DFT results

Calculations on Si0.78Zr0.22O0.706N0.863 glass with r2SCAN+rVV10 (remark: a learned potential made the glass; this method failed its lab check; its conductivities tend to be low) yield an Allen–Feldman thermal conductivity κAF at T = 100 K of 0.389 W/m·K, an Allen–Feldman thermal conductivity κAF at T = 150 K of 0.580 W/m·K, an Allen–Feldman thermal conductivity κAF at T = 200 K of 0.724 W/m·K, an Allen–Feldman thermal conductivity κAF at T = 250 K of 0.834 W/m·K, an Allen–Feldman thermal conductivity κAF at T = 400 K of 1.03 W/m·K and an Allen–Feldman thermal conductivity κAF at T = 500 K of 1.10 W/m·K.
With r2SCAN+rVV10, we obtain for C46N30Si16B8 glass (ρ = 2.898 g/cm³) (remark: a learned potential made the glass; the alloy has partly unmixed; this method failed its lab check; its conductivities tend to be low) an Allen–Feldman thermal conductivity κAF at T = 600 K of 2.15 W/m·K.
With r2SCAN+rVV10, we obtain for 72.4In2O3–17.2SiO2–10.3SnO2 glass (mol%) (remark: a learned potential made the glass; this method failed its lab check; its conductivities tend to be low) an Allen–Feldman thermal conductivity κAF at T = 100 K of 0.425 W/m·K, an Allen–Feldman thermal conductivity κAF at T = 150 K of 0.551 W/m·K, an Allen–Feldman thermal conductivity κAF at T = 200 K of 0.636 W/m·K, an Allen–Feldman thermal conductivity κAF at T = 250 K of 0.693 W/m·K, an Allen–Feldman thermal conductivity κAF at T = 400 K of 0.780 W/m·K and an Allen–Feldman thermal conductivity κAF at T = 500 K of 0.805 W/m·K.
With r2SCAN+rVV10, we obtain for Si0.52Al0.35Y0.13O1.392N0.246 glass (remark: a learned potential made the glass; this method failed its lab check; its conductivities tend to be low) an Allen–Feldman thermal conductivity κAF at T = 100 K of 0.449 W/m·K, an Allen–Feldman thermal conductivity κAF at T = 150 K of 0.659 W/m·K, an Allen–Feldman thermal conductivity κAF at T = 200 K of 0.811 W/m·K, an Allen–Feldman thermal conductivity κAF at T = 250 K of 0.922 W/m·K, an Allen–Feldman thermal conductivity κAF at T = 400 K of 1.11 W/m·K and an Allen–Feldman thermal conductivity κAF at T = 500 K of 1.18 W/m·K.
Calculations on amorphous Sn57In20Ga14Al9 oxide with r2SCAN+rVV10 (remark: a learned potential made the glass; this method failed its lab check; its conductivities tend to be low) yield an Allen–Feldman thermal conductivity κAF at T = 600 K of 0.933 W/m·K.
With r2SCAN+rVV10, we obtain for 63.2SiO2–31.6CaO–5.3Al2O3 glass (mol%) (remark: a learned potential made the glass; this method failed its lab check; its conductivities tend to be low) an Allen–Feldman thermal conductivity κAF at T = 100 K of 0.435 W/m·K, an Allen–Feldman thermal conductivity κAF at T = 150 K of 0.594 W/m·K, an Allen–Feldman thermal conductivity κAF at T = 200 K of 0.699 W/m·K, an Allen–Feldman thermal conductivity κAF at T = 250 K of 0.773 W/m·K, an Allen–Feldman thermal conductivity κAF at T = 400 K of 0.900 W/m·K and an Allen–Feldman thermal conductivity κAF at T = 500 K of 0.945 W/m·K.
With r2SCAN+rVV10, we obtain for C56B44 glass (ρ = 2.977 g/cm³) (remark: a learned potential made the glass; the glass is under strong stress; this method failed its lab check; its conductivities tend to be low) an Allen–Feldman thermal conductivity κAF at T = 600 K of 3.02 W/m·K.
Calculations on 56SiO2–24GeO2–20MgO glass (mol%) with r2SCAN+rVV10 (remark: a learned potential made the glass; this method failed its lab check; its conductivities tend to be low) yield an Allen–Feldman thermal conductivity κAF at T = 600 K of 0.955 W/m·K.
With r2SCAN+rVV10, we obtain for Ge34Se50Te16 glass (remark: a learned potential made the glass; this method failed its lab check; its conductivities tend to be low) an Allen–Feldman thermal conductivity κAF at T = 100 K of 0.133 W/m·K, an Allen–Feldman thermal conductivity κAF at T = 150 K of 0.141 W/m·K, an Allen–Feldman thermal conductivity κAF at T = 200 K of 0.145 W/m·K, an Allen–Feldman thermal conductivity κAF at T = 250 K of 0.146 W/m·K, an Allen–Feldman thermal conductivity κAF at T = 400 K of 0.149 W/m·K and an Allen–Feldman thermal conductivity κAF at T = 500 K of 0.149 W/m·K.
Calculations on 31.5La2O3–46.2ZrO2–22.3Ta2O5 glass (mol%) with r2SCAN+rVV10 (remark: a learned potential made the glass; this method failed its lab check; its conductivities tend to be low) yield an Allen–Feldman thermal conductivity κAF at T = 100 K of 0.398 W/m·K, an Allen–Feldman thermal conductivity κAF at T = 150 K of 0.539 W/m·K, an Allen–Feldman thermal conductivity κAF at T = 200 K of 0.641 W/m·K, an Allen–Feldman thermal conductivity κAF at T = 250 K of 0.713 W/m·K, an Allen–Feldman thermal conductivity κAF at T = 400 K of 0.824 W/m·K and an Allen–Feldman thermal conductivity κAF at T = 500 K of 0.858 W/m·K.
With r2SCAN+rVV10, we obtain for 83SiO2–14B2O3–2.9P2O5 glass (mol%) (remark: a learned potential made the glass; the cells have voids; this method failed its lab check; its conductivities tend to be low) an Allen–Feldman thermal conductivity κAF at T = 600 K of 0.975 W/m·K.
With r2SCAN+rVV10, we obtain for Al0.83Hf0.17O0.744N0.561 glass (remark: a learned potential made the glass; this method failed its lab check; its conductivities tend to be low) an Allen–Feldman thermal conductivity κAF at T = 100 K of 0.402 W/m·K, an Allen–Feldman thermal conductivity κAF at T = 150 K of 0.648 W/m·K, an Allen–Feldman thermal conductivity κAF at T = 200 K of 0.843 W/m·K, an Allen–Feldman thermal conductivity κAF at T = 250 K of 0.990 W/m·K, an Allen–Feldman thermal conductivity κAF at T = 400 K of 1.24 W/m·K and an Allen–Feldman thermal conductivity κAF at T = 500 K of 1.32 W/m·K.
Calculations on C83H17 glass (ρ = 1.867 g/cm³) with r2SCAN+rVV10 (remark: a learned potential made the glass; this method failed its lab check; its conductivities tend to be low) yield an Allen–Feldman thermal conductivity κAF at T = 600 K of 1.92 W/m·K.
Calculations on 37In2O3–34.2SnO2–28.8ZnO glass (mol%) with r2SCAN+rVV10 (remark: a learned potential made the glass; this method failed its lab check; its conductivities tend to be low) yield an Allen–Feldman thermal conductivity κAF at T = 600 K of 0.903 W/m·K.
With r2SCAN+rVV10, we obtain for B75N15Si10 glass (ρ = 2.677 g/cm³) (remark: a learned potential made the glass; this method failed its lab check; its conductivities tend to be low) an Allen–Feldman thermal conductivity κAF at T = 100 K of 0.452 W/m·K, an Allen–Feldman thermal conductivity κAF at T = 150 K of 0.776 W/m·K, an Allen–Feldman thermal conductivity κAF at T = 200 K of 1.05 W/m·K, an Allen–Feldman thermal conductivity κAF at T = 250 K of 1.26 W/m·K, an Allen–Feldman thermal conductivity κAF at T = 400 K of 1.64 W/m·K and an Allen–Feldman thermal conductivity κAF at T = 500 K of 1.77 W/m·K.
With r2SCAN+rVV10, we obtain for 83SnO2–8.8Ga2O3–8.2In2O3 glass (mol%) (remark: a learned potential made the glass; this method failed its lab check; its conductivities tend to be low) an Allen–Feldman thermal conductivity κAF at T = 600 K of 0.927 W/m·K.
With r2SCAN+rVV10, we obtain for amorphous Ge25S67Se8 (remark: a learned potential made the glass; this method failed its lab check; its conductivities tend to be low) an Allen–Feldman thermal conductivity κAF at T = 600 K of 0.171 W/m·K.
Calculations on 83.7TiO2–16.3Nb2O5 glass (mol%) with r2SCAN+rVV10 (remark: a learned potential made the glass; this method failed its lab check; its conductivities tend to be low) yield an Allen–Feldman thermal conductivity κAF at T = 600 K of 1.23 W/m·K.
Calculations on Sb24Te39Se37 glass with r2SCAN+rVV10 (remark: a learned potential made the glass; this method failed its lab check; its conductivities tend to be low) yield an Allen–Feldman thermal conductivity κAF at T = 600 K of 0.156 W/m·K.
With r2SCAN+rVV10, we obtain for 72.4In2O3–27.6SnO2 glass (mol%) (remark: a learned potential made the glass; this method failed its lab check; its conductivities tend to be low) an Allen–Feldman thermal conductivity κAF at T = 600 K of 0.911 W/m·K.
With r2SCAN+rVV10, we obtain for 64.4ZnO–14.9Ga2O3–20.7SnO2 glass (mol%) (remark: a learned potential made the glass; this method failed its lab check; its conductivities tend to be low) an Allen–Feldman thermal conductivity κAF at T = 600 K of 0.942 W/m·K.
Calculations on amorphous Si45Al41Zr14 oxide with r2SCAN+rVV10 (remark: a learned potential made the glass; this method failed its lab check; its conductivities tend to be low) yield an Allen–Feldman thermal conductivity κAF at T = 600 K of 1.13 W/m·K.
Calculations on Si0.8Al0.2O0.271N1.086 glass with r2SCAN+rVV10 (remark: a learned potential made the glass; this method failed its lab check; its conductivities tend to be low) yield an Allen–Feldman thermal conductivity κAF at T = 100 K of 0.493 W/m·K, an Allen–Feldman thermal conductivity κAF at T = 150 K of 0.801 W/m·K, an Allen–Feldman thermal conductivity κAF at T = 200 K of 1.04 W/m·K, an Allen–Feldman thermal conductivity κAF at T = 250 K of 1.22 W/m·K, an Allen–Feldman thermal conductivity κAF at T = 400 K of 1.54 W/m·K and an Allen–Feldman thermal conductivity κAF at T = 500 K of 1.64 W/m·K.
Calculations on amorphous N38H32Si30 at 2.522 g/cm³ with r2SCAN+rVV10 (remark: a learned potential made the glass; this method failed its lab check; its conductivities tend to be low) yield an Allen–Feldman thermal conductivity κAF at T = 100 K of 0.401 W/m·K, an Allen–Feldman thermal conductivity κAF at T = 150 K of 0.618 W/m·K, an Allen–Feldman thermal conductivity κAF at T = 200 K of 0.782 W/m·K, an Allen–Feldman thermal conductivity κAF at T = 250 K of 0.907 W/m·K, an Allen–Feldman thermal conductivity κAF at T = 400 K of 1.14 W/m·K and an Allen–Feldman thermal conductivity κAF at T = 500 K of 1.22 W/m·K.
Calculations on C63H22Si8N7 glass (ρ = 1.987 g/cm³) with r2SCAN+rVV10 (remark: a learned potential made the glass; this method failed its lab check; its conductivities tend to be low) yield an Allen–Feldman thermal conductivity κAF at T = 100 K of 0.361 W/m·K, an Allen–Feldman thermal conductivity κAF at T = 150 K of 0.575 W/m·K, an Allen–Feldman thermal conductivity κAF at T = 200 K of 0.755 W/m·K, an Allen–Feldman thermal conductivity κAF at T = 250 K of 0.901 W/m·K, an Allen–Feldman thermal conductivity κAF at T = 400 K of 1.19 W/m·K and an Allen–Feldman thermal conductivity κAF at T = 500 K of 1.29 W/m·K.
With r2SCAN+rVV10, we obtain for C36Si29H26N9 glass (ρ = 1.934 g/cm³) (remark: a learned potential made the glass; this method failed its lab check; its conductivities tend to be low) an Allen–Feldman thermal conductivity κAF at T = 600 K of 0.819 W/m·K.
With r2SCAN+rVV10, we obtain for 47.1In2O3–29.4SiO2–23.5ZnO glass (mol%) (remark: a learned potential made the glass; this method failed its lab check; its conductivities tend to be low) an Allen–Feldman thermal conductivity κAF at T = 600 K of 0.771 W/m·K.
Calculations on amorphous Ge20Sb20Si14Te46 with r2SCAN+rVV10 (remark: a learned potential made the glass; this method failed its lab check; its conductivities tend to be low) yield an Allen–Feldman thermal conductivity κAF at T = 600 K of 0.136 W/m·K.
With r2SCAN+rVV10, we obtain for 77.9SnO2–19.5MgO–2.6Ga2O3 glass (mol%) (remark: a learned potential made the glass; this method failed its lab check; its conductivities tend to be low) an Allen–Feldman thermal conductivity κAF at T = 600 K of 0.961 W/m·K.
With r2SCAN+rVV10, we obtain for Ge10Se90 glass (remark: a learned potential made the glass; this method failed its lab check; its conductivities tend to be low) an Allen–Feldman thermal conductivity κAF at T = 100 K of 0.120 W/m·K, an Allen–Feldman thermal conductivity κAF at T = 150 K of 0.125 W/m·K, an Allen–Feldman thermal conductivity κAF at T = 200 K of 0.128 W/m·K, an Allen–Feldman thermal conductivity κAF at T = 250 K of 0.129 W/m·K, an Allen–Feldman thermal conductivity κAF at T = 400 K of 0.130 W/m·K and an Allen–Feldman thermal conductivity κAF at T = 500 K of 0.131 W/m·K.
Calculations on amorphous Si52N38O10 at 2.454 g/cm³ with r2SCAN+rVV10 (remark: a learned potential made the glass; this method failed its lab check; its conductivities tend to be low) yield an Allen–Feldman thermal conductivity κAF at T = 100 K of 0.396 W/m·K, an Allen–Feldman thermal conductivity κAF at T = 150 K of 0.592 W/m·K, an Allen–Feldman thermal conductivity κAF at T = 200 K of 0.729 W/m·K, an Allen–Feldman thermal conductivity κAF at T = 250 K of 0.824 W/m·K, an Allen–Feldman thermal conductivity κAF at T = 400 K of 0.978 W/m·K and an Allen–Feldman thermal conductivity κAF at T = 500 K of 1.03 W/m·K.
With r2SCAN+rVV10, we obtain for 74.8In2O3–12.1Al2O3–13.1ZnO glass (mol%) (remark: a learned potential made the glass; this method failed its lab check; its conductivities tend to be low) an Allen–Feldman thermal conductivity κAF at T = 100 K of 0.443 W/m·K, an Allen–Feldman thermal conductivity κAF at T = 150 K of 0.585 W/m·K, an Allen–Feldman thermal conductivity κAF at T = 200 K of 0.684 W/m·K, an Allen–Feldman thermal conductivity κAF at T = 250 K of 0.751 W/m·K, an Allen–Feldman thermal conductivity κAF at T = 400 K of 0.853 W/m·K and an Allen–Feldman thermal conductivity κAF at T = 500 K of 0.882 W/m·K.